Simulation summary

At the HSE06 level, Ta$_{5}$Ge [No. 10] shows a calculated band gap E$_{g}$ of 0.00 eV. At the MACE-MPA-0+D3(BJ) (machine-learned potential) level, ordered In$_{0.75}$Ga$_{0.25}$Se [No. 160] shows a V/N of 28.9 Å3/atom.